Calculated properties

We ran optB88-vdW on a freestanding sheet of WSSe (space group P-3m1) (layer count 1) (remark: doubtful) and found that its harmonic mean of the directional hole effective masses is 0.505 mₑ.
When the α-quartz GeO₂ (0001) surface (film thickness 9.6 Å) is calculated with HSEsol, the computed smallest direct gap is 5.109 eV. Experimentally, bulk GeO2 (hexagonal, quartz type, P3121) has a band gap of 6.6 eV.
We ran PBEsol on bromine incorporated on the iodine sublattice in a sheet of Sc₂PCl₂I (1 out of 4) and found that its CBM depth below vacuum is 3.74 eV.
We ran PBE on MnVSi2 (space group P21) and found that its magnetic moment per atom is 0.23 Bohr magnetons per atom.
We ran PET-OMat-S (machine-learned potential) on a neutral chromium vacancy in TaMo₂CrN₄ (space group P3m1) (32-atom cell, chemical potentials of the pure elements) and found that its formation energy E_f is 0.35 eV.
When a freestanding sheet of 3R-MoSSe (layer count 1) is calculated with PBE+D3(BJ), the energy of cleavage is 0.57 J m⁻².
We ran optB88-vdW on PtPdGe₂ (space group Pmc2₁) and found that its electronic DOS in a window of about ±0.2 eV centered on the Fermi energy is 0.246 states/eV per atom.
When Li2NbBiO6 (space group R3) is calculated with HSE06 (remark: doubtful), the computed widest band gap in the vicinity of the Fermi level is 2.913 eV.
We ran LDA on Ti4PdPtNi2Si4 (space group Pm) (remark: doubtful: it includes the strain energy of another functional's geometry) and found that its ΔH_mix relative to Ti₂PtNiSi₂ (Pmc21) and Ti₂PdNiSi₂ (Pmc21) is -0.089 meV/atom.
We ran PBE on Al substituting for Zn (site 2 of 2) in MgZn2O3 (space group R3) (1 in 8) (remark: doubtful: it includes the strain energy of another functional's geometry) and found that its substitution energy E_sub is -2.15 eV.
When BaCaZnN₂ (space group Cmcm) is calculated with LDA, the formation energy per atom is -0.77 eV per atom.
When a neutral oxygen vacancy (site 2 of 5) in Mg₂CdZn₂O₅ (space group R3m) (cell size N_atoms = 30) is calculated with PBEsol, the average outward relaxation of the first-neighbor shell around the defect is -0.049 Å and the maximum host-atom displacement Δr_max is 0.274 Å.
When antimony incorporated on the germanium sublattice in ThNi₂Ge₂ (space group I4/mmm) (ε_biaxial = +0.75%, strain plane (001) in the ordered-cell basis, Sb doping level 25%) is calculated with AM05, the electronic DOS in a window of about ±0.4 eV centered on the Fermi energy is 0.498 states/eV per atom.
We ran HSE06@PBE on the Ga₃P₂As (100) surface (space group Imm2) (film thickness 3.9 Å) and found that its IP is 5.89 eV.
When P substituting for S in a sheet of In6TeSe3S2 (1 in 6) is calculated with HSE06@PBE (remark: doubtful), the CBM depth below vacuum is 5.46 eV.
When HfZrTi₂O₈ (space group P422) is calculated with vdW-DF-cx (remark: doubtful), the harmonic mean of the directional hole effective masses is 2.529 mₑ.